* MnFeCo₂Ni₂ (P4mm), 1/1 superlattice: PET-OMat-S (machine-learned potential) arithmetic mean of the Voigt and Reuss shear moduli 69.97 GPa, Young's modulus (Voigt–Reuss–Hill average) 165.8 GPa, Poisson's ratio (Voigt–Reuss–Hill average) 0.185, polycrystalline longitudinal sound velocity 4.572 km/s, transverse sound velocity vt of the polycrystalline aggregate 2.843 km/s, Debye characteristic temperature from elastic data 418.7 K